Q: What does DFT-r2SCAN give for AgB₂Ba₂S₆ (No. 12)?
A: The d_avg (S site to first-shell neighbours) is 1.816 Å.

Q: What does DFT-HSE06 give for Ag₂CaLa₂S₆Sr (No. 6)?
A: The d_avg (S site to first-shell neighbours) is 2.804 Å.

Task: estimate the r2SCAN+rVV10 result for WSnS4 (Cm) (on the lattice of WSnSe4) (remark: doubtful: the result may have an error that comes from the set-up or the analysis).
Answer: d_avg (S site to first-shell neighbours) 2.522 Å

Task: estimate the DFT-HSE06 result for BaCd₂Cs₂S₄ (No. 12).
Answer: d_avg (S site to first-shell neighbours) 2.600 Å

Task: estimate the DFT-HSE06 result for Cs₂Hg₂S₃ (No. 12).
Answer: d_avg (S site to first-shell neighbours) 2.631 Å

Task: estimate the DFT-r2SCAN result for ThSnS3 (P21/m).
Answer: d_avg (S site to first-shell neighbours) 3.041 Å

Q: What does HSE06+D3 give for C2H6N4S2 (P21/c)?
A: The d_avg (S site to first-shell neighbours) is 1.674 Å.

Task: estimate the DFT-PBEsol result for BaCs₂S₄Zn₂ (No. 12).
Answer: d_avg (S site to first-shell neighbours) 2.397 Å